DFT results

Formula, Space group, Method, Result
CsTl2MoBr6, P21/c, r2SCAN+U+rVV10, magnetization 0.10 T
Cd3CuF12Rb4, I4/mmm, r2SCAN+U, magnetization 0.036 T
CsMnSe3Zr, Cmcm, r2SCAN+rVV10, magnetization 0.28 T; spin polarization ratio at the Fermi level -100 %
Ce6PaS12, R-3, r2SCAN+rVV10, magnetization 0.12 T; spin polarization ratio at the Fermi level 100 %
CrMnTa4, P4/mmm, r2SCAN, magnetization 0.032 T; spin polarization ratio at the Fermi level -22 %
Ce3Tl, Pm-3m, r2SCAN, magnetization 0.49 T; spin polarization ratio at the Fermi level 74 %
Rb2PtAs, Cmcm, r2SCAN+rVV10, magnetization 0.051 T; spin polarization ratio at the Fermi level -42 %
La2LiO6Pd, P21/c, r2SCAN, magnetization 0.095 T; spin polarization ratio at the Fermi level -96 %
CoFe7O24Sr8, Pm-3m, r2SCAN+U, magnetization 0.79 T; spin polarization ratio at the Fermi level 92 %
BFe4Gd, P6/mmm, r2SCAN, magnetization 0.20 T; spin polarization ratio at the Fermi level -19 %
Ta2VB4, Immm, r2SCAN, magnetization 0.010 T; spin polarization ratio at the Fermi level 2 %
La2PuS5, Pnma, r2SCAN, magnetization 0.25 T
CeMgPt, P-62m, r2SCAN, magnetization 0.21 T; spin polarization ratio at the Fermi level 37 %
Ca2NiO8Ta2, C2/c, r2SCAN+U, magnetization 0.15 T
AlFe8Nb3, R3m, r2SCAN, magnetization 1.16 T; spin polarization ratio at the Fermi level 28 %
Fr2FeSe2, Ibam, r2SCAN+rVV10, magnetization 0.26 T
Ca6PSr2, Fm-3m, r2SCAN, magnetization 0.037 T; spin polarization ratio at the Fermi level -68 %
AlHfRhV, F-43m, r2SCAN, magnetization 0.55 T
NiPt5V4, P4/mmm, r2SCAN, magnetization 0.065 T; spin polarization ratio at the Fermi level -8 %
CrFeZr, Amm2, r2SCAN, magnetization 0.23 T; spin polarization ratio at the Fermi level 30 %
Li3La2PuSe6, C2/m, r2SCAN+rVV10, magnetization 0.19 T
Fe4Ni5, Immm, r2SCAN, magnetization 1.75 T; spin polarization ratio at the Fermi level -63 %
Cu2FeO4, I41/amd, r2SCAN+U, magnetization 0.60 T; spin polarization ratio at the Fermi level -99 %
As2Ga2Sc5, Cmce, r2SCAN, magnetization 0.057 T; spin polarization ratio at the Fermi level 50 %